Simulation summary

otherwise H-covered Si(110), band of the scissor of SiH2 bonded to Ge and Si (one mode per cell) at the reacting site after the step Si2H6(g) → Si2H5* + H* (at two bonded surface atoms (bare Si and bare Ge)), 1.3 nm² cell
functional: PBEsol
remark: the product may have lower forms
harmonic normal-mode frequency: 858 cm⁻¹

wurtzite GaN (space group P63mc), B on Ga's site next to Fe on Ga's site, net spin 5 μB at charge 0 and 4 μB at charge -1
functional: HSE06
remark: such values missed their lab check
Franck–Condon relaxation energy in charge state 0 after a vertical transition from charge state -1: 0.56 eV
Huang–Rhys factor on the q = 0 potential energy surface, starting from the q = -1 structure: 8.5
effective mode energy in charge state 0, one-dimensional 0/-1 configuration coordinate: 60 meV
Franck–Condon relaxation energy in charge state -1 after a vertical transition from charge state 0: 0.55 eV
Huang–Rhys factor on the q = -1 potential energy surface, starting from the q = 0 structure: 8.6
effective mode energy in charge state -1, one-dimensional 0/-1 configuration coordinate: 57 meV

amorphous Ga-Zn oxide (Ga:Zn = 5:1), O atom (neighbours Ga at 1.87 Å (which has 4 O), Ga at 1.89 Å (4 O), Ga at 2.03 Å (5 O), Zn at 2.49 Å (5 O)), defect-free, quenched sample 8, 1 eV broadening, energy scale calibrated to ZnO's measured peak
functional: r2SCAN with half a core hole
remark: not checked against measurements; a learned potential made the glass
O K-edge XAS peak cross-section (1st of 3 peaks): 1.02 Mb
O K-edge XANES peak height (absolute cross section, 2nd of 3 peaks): 1.02 Mb
O K-edge XAS peak height (absolute cross section, 3rd of 3 peaks): 0.43 Mb

reaction Ir(hfac)(CO)2(g) + 15/2 H2O2(g) → Ir(s) + 7 CO2(g) + 5 H2O(g) + 6 HF(g), hfac: hexafluoroacetylacetonate
functional: RPBE//rev-vdW-DF2
remark: this method missed its lab check, putting depositions too far uphill
reaction energy from total electronic energies: -27.64 eV
reaction free energy at 200 °C with each gas at 1 bar: -34.22 eV
reaction free energy at 300 °C with each gas at 1 bar: -35.50 eV
reaction free energy at 400 °C with each gas at 1 bar: -36.78 eV

In-Zn-O in the amorphous phase (In:Zn at. ratio 1:3), Zn atom (bonded to 4 O at 1.94 to 2.19 Å), quenched, defect-free, sample ID 5
functional: LAK on r2SCAN geometries
remark: such values missed their lab check; a learned potential made the glass
zinc-67 quadrupolar coupling C_Q: 36.8 MHz

hydroxylated α-cristobalite SiO₂(101) with 4.9 single silanols per nm², reaction O-H* + CoCp(CO)2 → O-Co(CO)2* + CpH (first ligand exchange), 1.63 nm² surface cell
functional: HSE06-D3(BJ)//r2SCAN+rVV10
remark: not checked against measurements
adsorption energy before reaction, E(adsorbed) − E(separated): -0.81 eV
E_rxn (separated products vs. separated reactants): 0.96 eV
E_rxn at the most stable site found (separated products vs. separated reactants): 0.52 eV
energy of the adsorbed products relative to the separated reactants, before desorption: 0.59 eV
desorption energy of the volatile product: 0.37 eV

first intermediate of Ge–O bond scission in Ge(OGeH₃)(OH)₂-OGeH₃ (GeO₂ cluster model) by H₃PO₄ in water, 3 further explicit waters, etchant at 1 mol/L, associative path; at this point: adduct
functional: ωB97M-V/SMD//B3LYP-D4
Ge-O WBO (bond to leaving group): 0.66
charge of the central Ge in Knizia's intrinsic atomic orbital scheme: 1.73 e
IAO partial charge of the leaving oxygen atom: -0.92 e

prereaction complex for the insertion RhH(CO)₄(g) + SiHCl(g) → Rh(SiH₂Cl)(CO)₄(g), singlet state
functional: ωB97X-D3(BJ)
ΔS with respect to the free reactants at 298 K and 1 bar: -156.2 J/(mol K)
sum of Hirshfeld charges on the atoms of the first reactant: 0.36 e

bond scission step AlCl₂* → AlCl* + Cl* on the Al/Co-terminated (110) facet of CoAl at an initial coverage of 5.5 P* per nm², surface cell area 0.91 nm²
functional: harmonic transition-state theory on RPBE//rev-vdW-DF2
remark: the program warned about an electronic state; the saddle has no imaginary mode on a rigid slab; the surface itself rearranges
base-10 logarithm of the forward reaction rate constant in s⁻¹ at 200 °C: 1.6
base-10 logarithm of the forward reaction rate constant in s⁻¹ at 300 °C: 3.5
base-10 logarithm of the forward reaction rate constant in s⁻¹ at 400 °C: 4.8

CuCl (110) surface, ligand transfer Cl* + CH3COOH → CH3COO* + HCl, which hands CH3COO to a top Cu atom (originally bonded to 3 Cl), 1.60 nm² surface cell
functional: HSE06-D3(BJ)//r2SCAN+rVV10
remark: not checked against measurements; the whole slab distorted, so it may not be the real surface
E_ads of the reactant prior to reaction (more negative = stronger binding): -0.72 eV
reaction energy ΔE = E(separated products) − E(separated reactants), lowest-energy surface structure found: 0.79 eV

MgO(100) at zero adsorbate coverage, ligand transfer O* + WOF4 → O-WOF3* + F*, which hands F to a top Mg atom (originally bonded to 5 O), 1.41 nm² surface cell
functional: HSE06-D3(BJ)//r2SCAN+rVV10
remark: not checked against measurements
E_ads of the reactant prior to reaction (more negative = stronger binding): -3.00 eV
energy of the product relative to the separated reactants: -0.56 eV

amorphous In-Ga-Zn oxide (In:Ga:Zn = 1:2:1), Ga atom (bonded to 4 O; 3.04 Å from the defect) at an O vacancy holding one H (charge +1; as H on metal; the missing O was bonded to 1 In and 2 Ga; nearest metals Ga at 1.7 Å, In at 2.7 Å, Ga at 2.9 Å, Ga at 3.0 Å and Zn at 3.1 Å)
functional: LAK on r2SCAN geometries
remark: such values missed their lab check; a learned potential made the glass
C_Q (e²qQ/h) of ⁷¹Ga: 18.8 MHz

In-Ga-O in the amorphous phase (In:Ga at. ratio 1:5), Ga atom (bonded to 5 O; 3.54 Å from the defect) at an O vacancy (charge +2; the missing O was bonded to 1 In and 2 Ga; nearest metals In at 2.3 Å, Ga at 2.5 Å, Ga at 2.9 Å, Ga at 3.1 Å and Ga at 3.3 Å)
functional: HSE06 on r2SCAN geometries
remark: such values missed their lab check; a learned potential made the glass; includes a lasting rearrangement of the glass
C_Q (e²qQ/h) of ⁷¹Ga: 7.5 MHz

hydroxylated bixbyite In₂O₃(111) with 3.4 bridging OH/nm², reaction O-H* + InMe2(OiPr) → O-InMe(OiPr)* + CH4 (first ligand exchange), 1.78 nm² surface cell
functional: ωB97M-V//r2SCAN+rVV10
remark: not checked against measurements
adsorption energy before reaction, E(adsorbed) − E(separated): -2.83 eV
E_rxn (separated products vs. separated reactants): -2.35 eV
energy of the adsorbed products relative to the separated reactants, before desorption: -2.57 eV
desorption energy of the volatile product: 0.23 eV

a single Mo adatom on Pt(111) with a quarter monolayer of Cl
functional: PBEsol
remark: it has partly or wholly broken a bond of the surface; the clean slab's structure differs between functionals; the added element's arrangement is assumed
shortest adatom–Cl bond length at the global-minimum site: 2.24 Å
Δz from the clean surface's topmost atom, at the most stable binding site: 0.26 Å
net Bader charge at the lowest-energy adsorption site: 1.63 e
absolute Hirshfeld spin moment of the adatom at its most stable site: 0.00 μ_B

monoclinic HfO2 (space group P21/c), Sn on Hf's site next to interstitial Li, charge +1, atom: Li with 5 O at 1.83 to 2.22 Å, 1 Sn at 2.41 Å and 1 Hf at 2.62 Å, part of the defect
functional: HSE06 ΔSCF on r2SCAN geometries
remark: such values missed their lab check, which had only other elements
ΔE_B(Li 1s) relative to Li_Hf (q = -3): 1.16 eV